| Formula | Space group | Case | Theory | Remark | Result | observed |
|---|---|---|---|---|---|---|
| pyrite-type ZnSe<sub>2</sub> | - | neutral vacancy on the selenium sublattice (VSe) | HSE | - | change of the net moment by a vacancy 0.00 μB | - |
| tetragonal Ta<sub>2</sub>Cu | #140 | - | r²SCAN | - | magnetic moment 0.00 μB/atom | - |
| monoclinic HgN<sub>3</sub> | #14 | - | r²SCAN+rVV10 | - | formation energy 0.53 eV/atom | formation enthalpy 594.1 kJ/mol for Hg2(N3)2 (298 K) |
| natisite-type Li<sub>2</sub>VSiO<sub>5</sub> | - | - | HSE | - | calculated least direct gap 4.09 eV; density 3.21 g/cm³; energy above competing phases -9 meV/atom | - |
| orthorhombic BeHfTe | #63 | - | r²SCAN+rVV10 | - | density 8.72 g/cm³; energy above competing phases -39 meV/atom; cohesive energy 5.02 eV/atom; states at Fermi level 0.21 per eV per atom | - |
| orthorhombic CO | #62 | - | HSE06+D3 | - | calculated band gap 7.67 eV | - |
| Fe5Al2Ge | I4/mmm | - | r²SCAN | - | bulk modulus 145 GPa | - |
| AgAuTe | C2/m | - | r²SCAN+rVV10 | - | magnetic moment 0.00 μB/atom | - |
| triclinic Ca<sub>16</sub>GeMo<sub>15</sub>O<sub>48</sub> | #2 | - | r²SCAN+U | - | density 5.09 g/cm³; energy above competing phases 13 meV/atom | - |
| trigonal Pt<sub>3</sub>Bi<sub>4</sub>Te<sub>2</sub> | #157 | (0001) facet | r²SCAN+rVV10 | - | surface energy 0.43 J/m2 | - |
| NbNiB | Cmcm | - | r²SCAN | - | magnetic moment 0.00 μB/atom | - |
| tetragonal PbThN | #129 | - | HSE | - | density 10.58 g/cm³; energy above competing phases -47 meV/atom | - |
| triclinic CuNiSe<sub>2</sub> | #2 | - | r²SCAN | - | formation energy -0.26 eV/atom | - |
| hexagonal TiS | #187 | (11-22) facet | r²SCAN | - | surface energy 1.62 J/m2 | - |
| tetragonal La<sub>2</sub>PdAl<sub>4</sub>Ge<sub>2</sub> | #139 | - | r²SCAN | - | shear modulus 55 GPa; Young's modulus 134 GPa | - |
| Nb4VSi3 | I4/mcm | - | r²SCAN | - | density 6.87 g/cm³; energy above competing phases 10 meV/atom; cohesive energy 6.26 eV/atom; states at Fermi level 0.41 per eV per atom | - |
| trigonal NiVTe<sub>2</sub> | #164 | (01-12) facet | r²SCAN | - | surface energy 0.49 J/m2 | - |
| tetragonal AgIn<sub>3</sub>As<sub>2</sub>Se<sub>2</sub> | #115 | start: HSE06 | G₀W₀@HSE06 | - | least direct gap by G0W0 from HSE06 0.64 eV; excess of the least direct gap over the band gap by G0W0 from HSE06 0.00 eV | - |
| monoclinic Ag<sub>16</sub>Ga<sub>16</sub>Te<sub>7</sub>SeS<sub>24</sub> | #5 | - | r²SCANh | - | formation energy -0.58 eV/atom | - |
| tetragonal Ca<sub>4</sub>ZnO<sub>5</sub> | #79 | (130) facet | r²SCAN | - | ionization potential 4.19 eV | - |
| epsilon-InSe | P-6m2 | In on Se's site | the study of a defect in DD-RSH-CAM (with r²SCAN+rVV10's lattice and size correction) | - | defect's donor level by DD-RSH-CAM, below the conduction-band bottom 0.68 eV; defect's acceptor level by DD-RSH-CAM, above the valence-band top 1.16 eV; defect's deepest level by DD-RSH-CAM, from the nearer band edge 0.68 eV | - |
| BiScSe | P4/nmm | - | r²SCAN+rVV10 | - | bulk modulus 55 GPa | - |
| TiMn2 | P63/mmc | (10-10) surface | RPBE | relaxed again to a volume 9% smaller than its try's | adsorption energy of H by RPBE -0.87 eV | - |
| monoclinic Ba<sub>2</sub>Pd<sub>9</sub>Sb<sub>3</sub> | #15 | carbon at an interstitial site (C<sub>i</sub>) | r²SCAN | - | binding energy of one added C atom -2.21 eV; volume that one added C atom takes up 7.0 Å³; change of the cell's net moment with one C atom added 0.00 μB | - |
| tetragonal Pt<sub>2</sub>Ge | #139 | - | r²SCAN | - | magnetic moment 0.00 μB/atom | - |
| rhombohedral HgGa<sub>2</sub>Te<sub>2</sub> | #166 | - | rev-vdW-DF2 | - | density 6.06 g/cm³ | - |
| rutile (TiO<sub>2</sub>) | - | - | r²SCAN+U+rVV10 | - | calculated band gap 2.38 eV | band gap 3.1 eV (rutile, bulk) |
| triclinic Bi<sub>3</sub>InTa<sub>4</sub>O<sub>16</sub> | #1 | - | HSE | - | magnetic moment 0.00 μB/atom | - |
| NiBe2 | Fddd | - | r²SCAN | - | bulk modulus 171 GPa | - |
| monoclinic HfSe<sub>2</sub>S | #11 | - | HSE | - | calculated band gap 1.24 eV | - |
| tetragonal Ir<sub>4</sub>Al | #87 | (121) facet | r²SCAN | - | surface energy 2.20 J/m2 | - |
| tetragonal RbSnTe<sub>2</sub> | #140 | - | r²SCAN+rVV10 | - | volume 36.1 Å³/atom | - |